DFT results

Crystal & Space group & Functional & Result \\
\hline
Y4MgGe4 & Pnma & DFT (r2SCAN) & mean Bader charge (Y) 1.57 e; mean Bader charge (Mg) 1.50 e; mean Bader charge (Ge) -1.94 e \\
trigonal MnBPO$_4$(OH)$_2$ & P3$_2$21 & r2SCAN+U & mean Bader charge (Mn) 1.62 e; mean Bader charge (H) 0.63 e; mean Bader charge (B) 2.45 e; mean Bader charge (P) 3.89 e; mean Bader charge (O) -1.54 e \\
tetragonal HfSiP & P4/nmm & DFT (r2SCAN) & mean Bader charge (Hf) 1.73 e; mean Bader charge (Si) -0.56 e; mean Bader charge (P) -1.17 e \\
hexagonal YCoP & P6$_3$/mmc & DFT (r2SCAN) & mean Bader charge (Y) 1.75 e; mean Bader charge (Co) -0.50 e; mean Bader charge (P) -1.25 e \\